| crystal | space group | case | functional | electron affinity [eV] |
|---|---|---|---|---|
| ordered W₀.₅Mo₀.₅S₂ | C2/m | 2D form, layer number N = 1 | PBE+D3(BJ) | 3.98 |
| HfZrO4 | P21/m | (010) surface, 7.1 Å film | HSE06 | 1.65 |